First-principles data

When Cs3Rb2Cl5 (P4/mmm) is calculated with DFT (LDA), the volume is 29.8 Å³ per atom. We ran SCAN on orthorhombic SnGeSi₄ (Imm2, #44) ((001) in-plane biaxial strain of -1.5%) and found that its calculated smallest direct gap is 0.565 eV. We ran DFT (PBE) on PtPdGeSi (Pmc21) and found that its energy of formation is -0.51 eV per atom. When cubic CoRu (Pm3̄m, #221) (in the CoFe lattice) is calculated with MACE-MPA-0 (machine-learned potential), the elastic constant C11 is 309.2 GPa, the elastic constant C12 is 341.7 GPa and the elastic constant C44 is 243.6 GPa.